{"formula": "H-terminated Ge(001)-(2×1) except at the reaction site", "case": "reaction H2O(g) → OH* + H* (dissociative adsorption) at the two atoms of one dimer (bare Ge and bare Ge), in-plane supercell area 2.56 nm²", "xc": "r2SCAN+rVV10", "d(O–Ge) at the TS (bond formed) [angstrom]": 1.96, "d(H–Ge) at the TS (bond formed) [angstrom]": 1.79, "R(O-H) in the transition-state geometry, bond broken [angstrom]": 1.36, "lower bound on the imaginary frequency of the transition state [cm-1]": 1254}
{"formula": "Mo(111) with adsorbed CH₃CH₂CH₃", "xc": "optB88-vdW//rev-vdW-DF2", "remark": "the same calculation in rev-vdW-DF2 missed its lab check on binding energies", "ΔG of adsorption at 200 °C and a pressure of 10 Pa, harmonic adsorbate model [eV]": 0.65, "ΔG of adsorption at 300 °C and a pressure of 10 Pa, harmonic adsorbate model [eV]": 0.87, "ΔG of adsorption at 400 °C and a pressure of 10 Pa, harmonic adsorbate model [eV]": 1.09}